{"formula": "Bi4Sc4TiSn3O24", "sg": "Cmm2", "xc": "HSE06", "computed E_gap [eV]": 2.44}
{"formula": "PbBa₂₅F₅₄", "sg": "Imm2", "xc": "HSE06", "computed E_gap [eV]": 4.13}
{"formula": "ReLa₁₅O₁₆Se₄S₈", "sg": "Pmm2", "xc": "r2SCAN", "computed E_gap [eV]": 1.52}
{"formula": "Al₂Mg₂₅O₂₈", "sg": "C2/m", "xc": "HSEsol", "computed E_gap [eV]": 6.00}